Ca₂YAu₃(010) [Cmmm, No. 65] (15.2 Å thick) was studied in v2-sregTM, where its work function φ equals 3.06 eV.
The (110) surface of HfNb2CN2 [I4mm] (6.7 Å film) was studied in HISS (remark: doubtful), where its work function φ equals 2.53 eV.